First-principles data

monoclinic HfO$_{2}$ (space group P2$_{1}$/c, no. 14), fluorine–barium defect pair (F$_{\mathrm{O}}$–Ba$_{\mathrm{Hf}}$), on the O site with 3 Hf neighbours at a mean 2.08 Å, net spin 0 μB at charge +1 and 1 μB at charge 0 / DD-r2SCAN (remark: one charge is never the lowest (negative U); such values missed their lab check) / vertical emission energy for radiative capture of an electron by the defect in charge state +1: 0.65 eV
ordered Hf$_{0.5}$Zr$_{0.5}$O$_{2}$ (space group Pc, no. 7), sulfur-on-oxygen substitution (S$_{\mathrm{O}}$), on the O site with 2 Hf + 1 Zr neighbours at a mean 2.11 Å, net spin 1 μB at charge +3 and 0 μB at charge +2, in a metastable form at charge +3 / r2SCAN (remark: one charge is never the lowest (negative U); one charge would lose its carrier to a band; such energies were too low in their lab check) / vertical emission energy for radiative capture of an electron by the defect in charge state +3: 3.59 eV
monoclinic ZrO$_{2}$ (space group P2$_{1}$/c, no. 14), bismuth-on-zirconium substitution (Bi$_{\mathrm{Zr}}$), net spin 0 μB at charge +1 and 1 μB at charge 0 / HISS (remark: one charge is never the lowest (negative U); the host also self-traps holes; such values missed their lab check) / vertical PL energy, valence band hole captured by the defect at q = 0: 1.51 eV / E$_{opt}$ (vertical), hole photoionization to the valence band from charge +1: 4.00 eV